Computed values

- reaction 2 RuCp2(g) + 3 SiH3CH3(g) → Ru2Si3(s) + 23/2 C2H2(g) + 15/2 H2(g): ωB97M(2) with measured sublimation enthalpies and rev-vdW-DF2's formation energy of the solid (remark: the same calculation in ωB97M-V missed its lab check) reaction enthalpy at 298 K 22.38 eV
- reaction MoOCl4(g) → Mo(s) + 2 Cl2(g) + 1/2 O2(g): CCSD(T) with measured sublimation enthalpies reaction enthalpy at 298 K 5.59 eV
- reaction Rh(EtCp)(chd)(g) + 13 O2(g) → Rh(s) + 13 CO2(g) + 17/2 H2(g), chd: 1,3-cyclohexadiene: ωB97M-V with measured sublimation enthalpies (remark: this method missed its lab check) reaction enthalpy at 298 K -53.82 eV
- reaction RuCl2(CO)3(g) + 1/3 Al(CH3)3(g) → Ru(s) + 1/3 AlCl3(g) + CH3Cl(g) + 3 CO(g): ωB97M-V with measured sublimation enthalpies (remark: this method missed its lab check) reaction enthalpy at 298 K -0.13 eV